Calculated properties

crystal	space group	case	method	result	expt.
Ga$_{2}$Sn$_{2}$Ge	I$\bar{4}$, no. 82	-	r²SCAN+rVV10	ρ$_{calc}$ 5.46 g/cm³; E$_{hull}$ (compound itself excluded from the hull) 142 meV/atom; cohesive energy 3.27 eV per atom; electronic DOS g(E$_{F}$) 0.46 per eV per atom	-
CaLaSe2	P4/mmm	-	r2SCAN	ρ$_{calc}$ 5.09 g/cm³; E$_{hull}$ (compound itself excluded from the hull) 47 meV/atom; cohesive energy 5.01 eV per atom; electronic DOS g(E$_{F}$) 0.33 per eV per atom	-
ordered Zr$_{0.5}$Ti$_{0.5}$N	R$\bar{3}$m, no. 166	-	r²SCAN+rVV10	ρ$_{calc}$ 6.47 g/cm³; E$_{hull}$ (compound itself excluded from the hull) 60 meV/atom; cohesive energy 7.09 eV per atom; electronic DOS g(E$_{F}$) 0.39 per eV per atom	-
ordered HfTe$_{0.75}$Se$_{1.25}$	Pm, no. 6	-	r2SCAN	ρ$_{calc}$ 7.08 g/cm³; E$_{hull}$ (compound itself excluded from the hull) 10 meV/atom	-
TlYTe$_{4}$	P4/nbm, no. 125	-	r²SCAN+rVV10	ρ$_{calc}$ 6.76 g/cm³; E$_{hull}$ (compound itself excluded from the hull) 8 meV/atom; cohesive energy 3.61 eV per atom	-
KAsP$_{2}$O$_{7}$	P$\bar{1}$, no. 2	spin polarization neglected	r2SCAN	ρ$_{calc}$ 2.68 g/cm³; cohesive energy 4.83 eV per atom	-
ordered BeSe$_{0.2}$S$_{0.8}$	I$\bar{4}$m2, no. 119	-	r2SCAN	ρ$_{calc}$ 2.79 g/cm³; E$_{hull}$ (compound itself excluded from the hull) 10 meV/atom; cohesive energy 4.48 eV per atom	-
LiZnSc7Ge4Mo12S42	P3	-	r2SCAN	ρ$_{calc}$ 3.73 g/cm³; cohesive energy 4.73 eV per atom	-
WBO$_{3}$	R$\bar{3}$c, no. 167	-	r2SCAN	ρ$_{calc}$ 8.03 g/cm³; E$_{hull}$ (compound itself excluded from the hull) 326 meV/atom; cohesive energy 6.43 eV per atom	-
ordered W$_{0.5}$Mo$_{0.5}$S$_{2}$	R$\bar{3}$m, no. 166	-	r²SCAN+rVV10	ρ$_{calc}$ 6.20 g/cm³; E$_{hull}$ (compound itself excluded from the hull) 4 meV/atom; cohesive energy 5.40 eV per atom	-
RaHg	Cmcm	-	r2SCAN	ρ$_{calc}$ 8.58 g/cm³; cohesive energy 1.45 eV per atom; electronic DOS g(E$_{F}$) 0.718 per eV per atom	-
MgAl$_{3}$Si$_{6}$	Pmma, no. 51	-	r2SCAN	ρ$_{calc}$ 2.39 g/cm³; E$_{hull}$ (compound itself excluded from the hull) 114 meV/atom; cohesive energy 3.97 eV per atom; electronic DOS g(E$_{F}$) 0.19 per eV per atom	-
ordered GeSe$_{0.5}$S$_{0.5}$	P2$_{1}$/m, no. 11	-	r²SCAN+D4	ρ$_{calc}$ 4.71 g/cm³; E$_{hull}$ (compound itself excluded from the hull) 23 meV/atom	-
Tb11CdAuGe11O42	P-3m1	-	r2SCAN	ρ$_{calc}$ 7.85 g/cm³; E$_{hull}$ (compound itself excluded from the hull) 6 meV/atom	-
copper aluminum ditelluride	P$\bar{4}$m2, no. 115	-	r²SCAN+rVV10	ρ$_{calc}$ 5.31 g/cm³; E$_{hull}$ (compound itself excluded from the hull) 7 meV/atom; cohesive energy 3.60 eV per atom	CuAlTe2 (chalcopyrite, I-42d): density 5.5 g/cm³
magnesium tin nitride	R$\bar{3}$m, no. 166	-	r²SCAN+rVV10	ρ$_{calc}$ 6.39 g/cm³; E$_{hull}$ (compound itself excluded from the hull) 41 meV/atom; cohesive energy 4.22 eV per atom	-
CoNi$_{2}$Pt	P4/mmm, no. 123	-	r2SCAN	ρ$_{calc}$ 12.84 g/cm³; E$_{hull}$ (compound itself excluded from the hull) 14 meV/atom; cohesive energy 5.02 eV per atom; electronic DOS g(E$_{F}$) 0.90 per eV per atom	-
PbIn$_{2}$O$_{4}$	Pnma, no. 62	-	r2SCAN	ρ$_{calc}$ 8.74 g/cm³; E$_{hull}$ (compound itself excluded from the hull) 51 meV/atom; cohesive energy 4.32 eV per atom	-
tungsten sulfoselenide	P$\bar{6}$m2, no. 187	-	r²SCAN+D4	ρ$_{calc}$ 8.38 g/cm³; E$_{hull}$ (compound itself excluded from the hull) 13 meV/atom	-
scheelite-type LiBiF$_{4}$	-	-	r2SCAN	ρ$_{calc}$ 6.22 g/cm³; E$_{hull}$ (compound itself excluded from the hull) -1 meV/atom; cohesive energy 4.03 eV per atom	-
MgZn$_{4}$InAlO$_{8}$	P2/m, no. 10	-	r2SCAN	ρ$_{calc}$ 5.34 g/cm³; cohesive energy 4.55 eV per atom	-
Li$_{2}$HfWN$_{4}$	Pc, no. 7	-	r2SCAN	ρ$_{calc}$ 7.42 g/cm³; E$_{hull}$ (compound itself excluded from the hull) 9 meV/atom; cohesive energy 5.72 eV per atom	-
LiFe$_{2}$Rh$_{3}$O$_{8}$	P4$_{3}$32, no. 212	-	r²SCAN+U	ρ$_{calc}$ 6.20 g/cm³; E$_{hull}$ (compound itself excluded from the hull) 11 meV/atom	-
MgHfGa$_{2}$	P4/mmm, no. 123	-	PBEsol	ρ$_{calc}$ 8.24 g/cm³; electronic DOS g(E$_{F}$) 0.33 per eV per atom	-